Computed values

InB3P4 in P-4m2
functional: PBEsol+D3
electronic DOS in a window of about ±0.2 eV centered on the Fermi energy: 0.096 states/eV per atom

LaNi2Si2 in I4/mmm
functional: DFT (PBE)
electronic DOS in a window of about ±0.2 eV centered on the Fermi energy: 0.778 states/eV per atom

B2 AuZn in Pm-3m, at 20 GPa
functional: rev-vdW-DF2
electronic DOS in a window of about ±0.2 eV centered on the Fermi energy: 0.226 states/eV per atom
average Fermi velocity: 14.80 10⁵ m/s
ħω_p (directional average): 9.817 eV
(ρλ)_avg over directions: 7.794 10⁻¹⁶ Ω m²

Cu3Au-type Cu3Pt, at 1.5 GPa
functional: DFT (PBE)
remark: doubtful
electronic DOS in a window of about ±0.2 eV centered on the Fermi energy: 0.443 states/eV per atom
average Fermi velocity: 5.332 10⁵ m/s